Computed values

According to r2SCAN+rVV10, an O atom (in a molecule with no bond to the surface; bonded to H and C; donating an H bond to O) of intact adsorbed EtCOOH on α-cristobalite SiO2(101) slab with single (Q3) silanols at a coverage of 4.9 nm⁻² (adsorption density 0.61 nm⁻²) has a bond length O-H of 0.99 Å, a bond length O-C of 1.32 Å, a hydrogen-bond length from H to its acceptor (donated to O) of 1.71 Å and a height above the adsorbate-free surface's top heavy atom of 1.4 Å.
At the r2SCAN+rVV10 level, a surface O atom (bonded to H and 2 Al, and to Ga of the adsorbate; donating 2 H bonds to O; 0.1 Å above the adsorbate-free surface's top heavy atom) beside intact adsorbed GaEt3 on surface-hydroxylated (0001) α-Al2O3 (areal density of bridging OH = 15.3 nm⁻²) (adsorption density 0.73 nm⁻²) shows a bond length O-H of 0.98 Å, a shortest bond length O-Al of 1.88 Å, a longest bond length O-Al of 2.09 Å, a bond length O-Ga (to the adsorbate) of 2.13 Å and a shortest hydrogen-bond length from H to its acceptor (donated to O) of 2.06 Å.